Computed values

At the hybrid DFT (HSE06) level, a pair made of substitutional Hf on the Al site and substitutional Y on the Al site in wurtzite aluminium nitride (in its lowest form at each charge) (remark: its two charges lie on unlike sites or axes; not checked against measurements) shows a transition level above valence band (+1/0) of 4.53 eV, a pressure coefficient of the transition level's height above the valence band (+1/0) of 13 meV/GPa and a pressure coefficient of the transition level's depth below the conduction band (+1/0) of 31 meV/GPa.